{"compound": "Y2NCl3", "space_group": "Pbcn", "system": "S substituting for Cl (3-fold site), 1 in 12", "method": "r2SCAN+D3(BJ)-ATM", "substitution energy [eV]": 2.9}
{"compound": "Nb2Si", "space_group": "I4/mcm, No. 140", "system": "(100)-oriented surface, 12.3 Å film", "method": "r2SCAN+SOC", "density of states within about 0.2 eV of the Fermi level [states/eV per atom]": 0.813}
{"compound": "tetragonal LaVO4", "space_group": "I4_1/amd, No. 141", "system": "calcium-on-lanthanum substitution, 1 in 6", "method": "mBEEF", "remark": "doubtful: it includes the strain energy of another functional's geometry", "substitution energy [eV]": 4.6}
{"compound": "SrCaGe2N2", "space_group": "P2_1/m, No. 11", "method": "HSEsol", "calculated band gap [eV]": 0.0}
{"compound": "Cd2HfTiO6", "space_group": "R3", "method": "HSE06+BSE", "reflectance at 589 nm [%]": 15.53, "refractive index at 589 nm": 2.301}
{"compound": "La5Ru3Ga2", "space_group": "I2_13, No. 199", "method": "r²SCAN", "lattice constant a [Å]": 9.902}
{"compound": "Pd3Ni3In14", "space_group": "R3m", "system": "Pt substituting for Ni, 1 in 6", "method": "PBEsol", "density of states within about 0.4 eV of the Fermi level [states/eV per atom]": 0.258}
{"compound": "Ca2VO4", "space_group": "Pbam, No. 55", "system": "(010)-oriented surface, 4.6 Å film", "method": "PET-OMat-S (machine-learned potential)", "surface energy [J/m2]": 1.3}
{"compound": "RuCo2", "space_group": "Immm, No. 71", "method": "PBEsol", "density of states within about 0.4 eV of the Fermi level [states/eV per atom]": 1.372}
{"compound": "LaNiP", "space_group": "P6_3/mmc, No. 194", "system": "palladium-on-nickel substitution, 1 in 12", "method": "MACE-MPA-0 (machine-learned potential)", "substitution energy [eV]": -0.3}
{"compound": "Pb5SnSe6", "space_group": "P-3m1", "method": "LDA", "calculated gap between filled and empty levels [eV]": 0.071}
{"compound": "LaPtPdIn", "space_group": "R3m, No. 160", "system": "silver-on-indium substitution, 1 in 8", "method": "HSE06", "remark": "doubtful: it includes the strain energy of another functional's geometry", "substitution energy [eV]": 1.0}
{"compound": "Fe3NiB2", "space_group": "Fmm2", "method": "PBEsol", "density [g/cm³]": 7.840, "mean distance to the nearest neighbour [Å]": 2.125, "lattice constant a [Å]": 4.178, "lattice constant b [Å]": 7.062, "lattice constant c [Å]": 7.116, "mean distance from Fe to its 15 nearest neighbours [Å]": 2.466}
{"compound": "CaMgAu2", "space_group": "R-3m, No. 166", "system": "(11-20)-oriented surface, 11.6 Å film", "method": "r²SCAN", "surface energy [J/m2]": 0.9}
{"compound": "Pt3Ni2Au", "space_group": "P4/mmm, No. 123", "method": "EAM (force field)", "volume [Å³/atom]": 14}
{"compound": "Y2PtZn5", "space_group": "P21/m", "system": "Au substituting for Zn (9-fold site), 1 in 20", "method": "r²SCAN", "substitution energy [eV]": -0.4}
{"compound": "GdCu2In", "system": "(110) surface slab, about 9 Å thick, with Lu for the outermost Gd", "method": "HSE06", "work function [eV]": 3.8}
{"compound": "IrCu8", "space_group": "I4/mmm, No. 139", "method": "r²SCAN", "lattice constant a [Å]": 7.636, "lattice constant c [Å]": 3.663}
{"compound": "orthorhombic TiNiSi", "space_group": "Pnma", "system": "neutral Si vacancy, 24-atom cell, from the pure elements", "method": "MACE-MPA-0 (machine-learned potential)", "formation energy [eV]": 3.6}
{"compound": "TaNb2WMo4", "space_group": "P2/m", "method": "LDA", "volume [Å³/atom]": 16}
{"compound": "SrMnNiAs2", "space_group": "I-4m2, No. 119", "method": "PBEsol+DMFT", "largest lasting moment of a d shell in the paramagnet [μB]": 2.572, "largest instantaneous moment of a d shell [μB]": 3.018}
{"compound": "Pb4Si4Ge5C3", "space_group": "Imm2", "method": "r²SCAN", "mean distance from C to its 4 nearest neighbours [Å]": 2.127}
{"compound": "YAlGeO5", "space_group": "Pbam", "system": "Mg substituting for Al, 1 in 4", "method": "r2SCAN+rVV10", "net spin moment of the cell [μB]": 1, "largest spin moment on one atom [μB]": 0.411}
{"compound": "B4PN3", "space_group": "Imm2, No. 44", "method": "HSE06", "calculated band gap [eV]": 2.3}